Calculated properties

| Crystal | System | Method | Remark | Result |
|---|---|---|---|---|
| amorphous HfO2 with 6.7 OH per nm² | reaction Hf(NMe2)4 → HfC8H24N4(H)* (in which the surface's O-H bond parts, with what it took from the surface in brackets; Hf(NMe2)4 = tetrakis(dimethylamido)hafnium) at a full inhibitor layer of FC6H4NH2 (bound by FC6H4NH2 + OH* → C6H5NF* + H2O; 3.3 per nm²), less one molecule per cell,, 1.19 nm² cell, gas at 10 Pa | transition-state theory on ωB97M-V//r2SCAN+rVV10 | not checked against measurements; from a constrained structure, not a true saddle; one patch of a glass that a learned potential made; the product can fall back, so it assumes a further step that takes 1 s; with estimated vibrations | log10 of the site-normalized net reaction rate in s⁻¹ at 150 °C, with competing channels neglected -3.2; log10 of the site-normalized net reaction rate in s⁻¹ at 250 °C, with competing channels neglected -6.5; log10 of the site-normalized net reaction rate in s⁻¹ at 350 °C, with competing channels neglected -8.8 |
| clean W(110) surface | reaction [C8H17S]* + HfCp(NMe2)3 → NMe2* + [C8H17S]Hf(C5H5)(NMe2)2 (HfCp(NMe2)3 = (cyclopentadienyl)tris(dimethylamido)hafnium) at a full inhibitor layer of 1-octanethiol (bound by OctSH → C8H17S* + ½ H2; 6.1 per nm²), 1.48 nm² periodic slab, gas held at 10 Pa | transition-state theory on rev-vdW-DF2//r2SCAN+rVV10 | not checked against measurements; an inhibitor lifts off the surface, over an unknown barrier; from a constrained structure, not a true saddle; the final products' energy is unknown; with estimated vibrations | log10 of the site-normalized net reaction rate in s⁻¹ at 150 °C, with competing channels neglected -129.0; log10 of the site-normalized net reaction rate in s⁻¹ at 250 °C, with competing channels neglected -105.7; log10 of the site-normalized net reaction rate in s⁻¹ at 350 °C, with competing channels neglected -89.9 |
| a-SiO₂ slab with 4.1 surface OH per nm² | reaction O-[C10H23Si]* + HfCl4 → O-HfCl3* + [C10H23Si]Cl at a full inhibitor layer of (dimethylamino)dimethyl(octyl)silane (bound by SiMe2(nOct)(NMe2) + H* → SiC10H23* + C2H7N; 2.8 per nm²), 1.45 nm² periodic slab, gas held at 10 Pa | transition-state theory on HSE06-D3(BJ)//r2SCAN+rVV10 | not checked against measurements; an unconfirmed saddle; one patch of a glass that a learned potential made; the slab has a lower form; with estimated vibrations | log10 of the site-normalized net reaction rate in s⁻¹ at 150 °C, with competing channels neglected -20.5; log10 of the site-normalized net reaction rate in s⁻¹ at 250 °C, with competing channels neglected -16.8; log10 of the site-normalized net reaction rate in s⁻¹ at 350 °C, with competing channels neglected -14.2 |
| clean Cu(111) surface | reaction HfCp(NMe2)3 → Hf(C5H5)(NMe2)2* + NMe2* (HfCp(NMe2)3 = (cyclopentadienyl)tris(dimethylamido)hafnium) at a full inhibitor layer of thiophene (bound by thiophene → C4H3S* + ½ H2; 4.7 per nm²), 1.48 nm² periodic slab, gas held at 10 Pa | transition-state theory on rev-vdW-DF2//r2SCAN+rVV10 | not checked against measurements; from a constrained structure, not a true saddle; the final products' energy is unknown; the inhibitors move aside, over an unknown barrier; with estimated vibrations | log10 of the site-normalized net reaction rate in s⁻¹ at 150 °C, with competing channels neglected -43.2; log10 of the site-normalized net reaction rate in s⁻¹ at 250 °C, with competing channels neglected -36.0; log10 of the site-normalized net reaction rate in s⁻¹ at 350 °C, with competing channels neglected -31.1 |
| a-Al₂O₃ slab with 7.2 surface OH per nm² | reaction [C6H6N]* + GaCl3 → Cl* + [C6H6N]GaCl2 at a full inhibitor layer of aniline (bound by aniline + OH* → C6H6N* + H2O; 4.5 per nm²), 1.11 nm² periodic slab, gas held at 10 Pa | transition-state theory on HSE06-D3(BJ)//r2SCAN+rVV10 | not checked against measurements; an unconfirmed saddle; one patch of a glass that a learned potential made; the slab has a lower form; with estimated vibrations | log10 of the site-normalized net reaction rate in s⁻¹ at 150 °C, with competing channels neglected -16.3; log10 of the site-normalized net reaction rate in s⁻¹ at 250 °C, with competing channels neglected -13.6; log10 of the site-normalized net reaction rate in s⁻¹ at 350 °C, with competing channels neglected -11.8 |
| clean Ru(0001) surface | reaction Si(OH)(OtBu)3 → C12H27O4Si* + H* (by O-H scission; Si(OH)(OtBu)3 = tris(tert-butoxy)(hydroxy)silane) at a full inhibitor layer of aniline (bound by aniline → C6H6N* + ½ H2; 1.9 per nm²), 1.57 nm² periodic slab, gas held at 10 Pa | transition-state theory on rev-vdW-DF2//r2SCAN+rVV10 | not checked against measurements; assumes that the H is carried off; with estimated vibrations | log10 of the site-normalized net reaction rate in s⁻¹ at 150 °C, with competing channels neglected 4.2; log10 of the site-normalized net reaction rate in s⁻¹ at 250 °C, with competing channels neglected 3.7; log10 of the site-normalized net reaction rate in s⁻¹ at 350 °C, with competing channels neglected 2.9 |
| TiN(111), with a full layer of O in the places of the next N, and H on one O in three, carrying the product of O-H* + Mo(NMe2)4 → O-Mo(NMe2)3* + HNMe2 | reaction Mo(NMe2)3* + H2 → MoH(NMe2)2* + HNMe2, 0.93 nm² cell, gas at 10 Pa | transition-state theory on r2SCAN+rVV10 | not checked against measurements; the precursor's own reaction is doubtful | log10 of the site-normalized net reaction rate in s⁻¹ at 150 °C, with competing channels neglected -16.7; log10 of the site-normalized net reaction rate in s⁻¹ at 250 °C, with competing channels neglected -13.0; log10 of the site-normalized net reaction rate in s⁻¹ at 350 °C, with competing channels neglected -10.4; log10 of the site-normalized net reaction rate in s⁻¹ at 450 °C, with competing channels neglected -8.6 |
| amorphous Si₃N₄, surface groups: 4.3 NH₂/nm² + 4.3 NH/nm² | reaction N-H* + Hf(NMe2)4 → N-Hf(NMe2)3* + HNMe2 (Hf(NMe2)4 = tetrakis(dimethylamido)hafnium) at a full inhibitor layer of phenol (bound by phenol → C6H5O* + H*; 1.7 per nm²), less one molecule per cell,, 1.16 nm² periodic slab, gas held at 10 Pa | transition-state theory on ωB97M-V//r2SCAN+rVV10 | not checked against measurements; its edge-sharing tetrahedra may be unusually reactive; one patch of a glass that a learned potential made; the slab has a lower form; with estimated vibrations | log10 of the site-normalized net reaction rate in s⁻¹ at 150 °C, with competing channels neglected 3.8; log10 of the site-normalized net reaction rate in s⁻¹ at 250 °C, with competing channels neglected 2.1; log10 of the site-normalized net reaction rate in s⁻¹ at 350 °C, with competing channels neglected 0.8 |